First-principles data

crystal  case  functional  result
second transition state in the aqueous cleavage of the Si-Si bond of SiF-Si at a corner of a ten-atom cage cut from silicon and capped with H, as on a (111) face (a cluster model of silicon) by NH2O⁻  3 further explicit waters, etchant at 1 mol/L, associative path; at this point: Si-O forms and Si-Si breaks  ωB97M-V/SMD//B3LYP-D4  intrinsic atomic orbital (IAO) charge on the Si center 1.08 e; charge of the departing Si atom in the intrinsic atomic orbital basis -0.34 e; bond order (Wiberg) of the nascent Si–O bond 0.05
fifth transition state in the aqueous cleavage of the Si-Ge bond of SiF3-Ge(GeH3)3 (a cluster model of SiGe) by OH⁻  3 further explicit waters, etchant at 1 mol/L, associative path; at this point: H transfer  ωB97M-V/SMD//B3LYP-D4  intrinsic atomic orbital (IAO) charge on the Si center 2.00 e; charge of the departing Ge atom in the intrinsic atomic orbital basis -0.30 e
fourth intermediate in the aqueous cleavage of the Si-Ge bond of Si(OH)F2-GeH3 (a cluster model of SiGe) by HF2⁻  3 further explicit waters, etchant at 1 mol/L, associative path; at this point: with the bond broken and a new group on the center  ωB97M-V/SMD//B3LYP-D4  intrinsic atomic orbital (IAO) charge on the Si center 2.05 e; charge of the departing Ge atom in the intrinsic atomic orbital basis -0.31 e
the third transition state in the aqueous cleavage of the Si-Si bond of Si(OH)3-SiH2F (a cluster model of silicon) by OH⁻  3 further explicit waters, etchant at 1 mol/L, associative path; at this point: H transfer  ωB97M-V/SMD//B3LYP-D4  intrinsic atomic orbital (IAO) charge on the Si center 1.91 e; charge of the departing Si atom in the intrinsic atomic orbital basis 0.48 e
INT2 of the aqueous Si–Ge bond cleavage in the SiH(OH)2–GeH3 cluster (SiGe model) by OH⁻ with N(CH3)4⁺  3 further explicit waters, etchant at 1 mol/L, its parts already together, associative path; at this point: with the bond broken and a new group on the center  ωB97M-V/SMD//B3LYP-D4  intrinsic atomic orbital (IAO) charge on the Si center 1.67 e; charge of the departing Ge atom in the intrinsic atomic orbital basis -0.38 e
second intermediate of Si–Si bond scission in Si(OH)3–SiH2F (Si cluster model) by aqueous HF2⁻  3 further explicit waters, etchant at 1 mol/L, associative path; at this point: with the bond broken and a new group on the center  ωB97M-V/SMD//B3LYP-D4  intrinsic atomic orbital (IAO) charge on the Si center 1.98 e; charge of the departing Si atom in the intrinsic atomic orbital basis 0.25 e; Wiberg bond index (WBI) for the new Si-F bond 0.61
the third transition state in the aqueous cleavage of the Si-Si bond of SiH(SiH3)2-SiH3 (a cluster model of silicon) by OH⁻  1 further explicit water, etchant at 1 mol/L, associative path; at this point: H transfer  ωB97M-V/SMD//B3LYP-D4  intrinsic atomic orbital (IAO) charge on the Si center 0.69 e; charge of the departing Si atom in the intrinsic atomic orbital basis -0.03 e
fourth transition state in the aqueous cleavage of the Si-Si bond of SiH2-SiH2 in the ring SiH2(SiH2)5 (a cluster model of amorphous silicon) by F⁻  3 further explicit waters, etchant at 1 mol/L, associative path; at this point: H transfer  ωB97M-V/SMD//B3LYP-D4  intrinsic atomic orbital (IAO) charge on the Si center 0.93 e; charge of the departing Si atom in the intrinsic atomic orbital basis -0.08 e